Simulation summary

orthorhombic Y3Si5ON9 in Pbcm, no. 57 | DFT-r2SCAN | m*h,b 0.94 m_0 | a-axis hole effective mass 1.1 m_0 | hole effective mass along the c axis 1.2 m_0
monoclinic SnRhSr2O6 in P21/c, no. 14 | DFT-r2SCAN | m*_DOS (electrons) 4.2 m_0 | effective density of states at the conduction band edge at 300 K 2.1e+20 cm^-3 | ΔE to next CB (same spin) 0.06 eV | hole effective mass 5.4 m_0 | m*_DOS,h 7.0 m_0 | valence-band effective DOS at 300 K 4.7e+20 cm^-3
orthorhombic Sn2In3Ni5 in Cmcm, no. 63 | DFT-r2SCAN | orbital-resolved DOS at EF for Ni 3d (eV⁻¹ per Ni atom) 0.49 | orbital-resolved DOS at EF for In 5s (eV⁻¹ per In atom) 0.041 | orbital-resolved DOS at EF for In 5p (eV⁻¹ per In atom) 0.21 | orbital-resolved DOS at EF for Sn 5s (eV⁻¹ per Sn atom) 0.039 | orbital-resolved DOS at EF for Sn 5p (eV⁻¹ per Sn atom) 0.24
BaGa2As2 in P2/m | r²SCAN+rVV10 | effective mass of electrons 0.31 m_0